DFT results

DFT (r2SCAN) run on W2ReRh3 (P2_1/m) finished: net magnetic moment μ = 0.00 Bohr magnetons per atom
HSE06+D3 run on NaAgF4 (Cmc2_1) finished: net magnetic moment μ = 0.00 Bohr magnetons per atom
SCAN run on Mg7Be16N15 (C2/m) finished: net magnetic moment μ = 0.00 Bohr magnetons per atom
r2SCAN+rVV10 run on Be2SiS4 (I-4) finished: net magnetic moment μ = 0.00 Bohr magnetons per atom
r2SCAN+rVV10 run on La4Zn2O (I4/mmm) finished: net magnetic moment μ = 0.00 Bohr magnetons per atom
DFT (r2SCAN) run on CsC8 (cesium graphite) (P6/mmm) finished: net magnetic moment μ = 0.00 Bohr magnetons per atom
DFT (r2SCAN) run on Ti3C2O2 (R-3m) finished: net magnetic moment μ = 0.00 Bohr magnetons per atom
r2SCAN+U run on Li2MnHfO4 (P41) finished: net magnetic moment μ = 0.00 Bohr magnetons per atom
r2SCAN+rVV10 run on BaZn3O4 (I-42m) finished: net magnetic moment μ = 0.00 Bohr magnetons per atom
DFT (r2SCAN) run on Li2PtSi3 (P6_3/mmc) finished: net magnetic moment μ = 0.00 Bohr magnetons per atom
DFT (r2SCAN) run on InAlO3 (Pnma) finished: net magnetic moment μ = 0.00 Bohr magnetons per atom
r2SCAN+U run on MgCdFe15Ge7O32 (R3m) (remark: the magnetic order is undecided) finished: net magnetic moment μ = 0.00 Bohr magnetons per atom
DFT (r2SCAN) run on Y3Pd2 (R-3) finished: net magnetic moment μ = 0.00 Bohr magnetons per atom
r2SCAN+rVV10 run on AlGeTe (P3m1) finished: net magnetic moment μ = 0.00 Bohr magnetons per atom
DFT (r2SCAN) run on Ta7WSi16 (P222) finished: net magnetic moment μ = 0.00 Bohr magnetons per atom
DFT (r2SCAN) run on Ni2MnGa (I4/mmm) finished: net magnetic moment μ = 1.18 Bohr magnetons per atom; vs experimental value: Ni2MnGa (martensite): saturation moment per atom = 1 μB (approximate, read from composition map)
hybrid DFT (HSE06) run on LaBO3 (Pnma) finished: net magnetic moment μ = 0.00 Bohr magnetons per atom
r2SCAN+rVV10 run on CaZrS3 (calcium zirconium sulfide) (C2/m) finished: net magnetic moment μ = 0.00 Bohr magnetons per atom
DFT (PBEsol) run on Cr4C3N (P-6m2) finished: net magnetic moment μ = 0.00 Bohr magnetons per atom
DFT (r2SCAN) run on Sc6V13C18 (R-3) finished: net magnetic moment μ = 0.00 Bohr magnetons per atom
DFT (r2SCAN) run on Nb2C (diniobium carbide) (P-3m1) finished: net magnetic moment μ = 0.00 Bohr magnetons per atom
DFT (r2SCAN) run on TmCuO2 (P2/c) (remark: 4f moments left out) finished: net magnetic moment μ = 0.00 Bohr magnetons per atom
DFT (r2SCAN) run on InPaN2 (R3m) finished: net magnetic moment μ = 0.00 Bohr magnetons per atom
DFT (r2SCAN) run on CsTa14W2Si16N40 (C2) (remark: the magnetic order is undecided) finished: net magnetic moment μ = 0.03 Bohr magnetons per atom
DFT (r2SCAN) run on Ba3TiO5 (P4/mmm) finished: net magnetic moment μ = 0.00 Bohr magnetons per atom
r2SCAN+U+rVV10 run on CuSiO3 (copper metasilicate) (Pmma) finished: net magnetic moment μ = 0.00 Bohr magnetons per atom
r2SCAN+rVV10 run on SrCu2SiS4 (I-42m) finished: net magnetic moment μ = 0.00 Bohr magnetons per atom
DFT (r2SCAN) run on Gd2Bi4O9 (Ibam) finished: net magnetic moment μ = 0.00 Bohr magnetons per atom
DFT (r2SCAN) run on NiTa2O6 (P42/mnm) finished: net magnetic moment μ = 0.00 Bohr magnetons per atom
DFT (r2SCAN) run on Na4LiCu5O6F2 (P2_1/m) (remark: the magnetic order is undecided) finished: net magnetic moment μ = 0.11 Bohr magnetons per atom
DFT (r2SCAN) run on Cu2NiSi (F-43m) finished: net magnetic moment μ = 0.00 Bohr magnetons per atom
r2SCAN+rVV10 run on Mg4Sc3Sb2N9 (C2/m) finished: net magnetic moment μ = 0.00 Bohr magnetons per atom